Calculated properties

We ran rev-vdW-DF2 on SnGeTe4 in #164 (remark: doubtful) and found that its density of states within about 0.2 eV of the Fermi level is 0.725 states/eV per atom.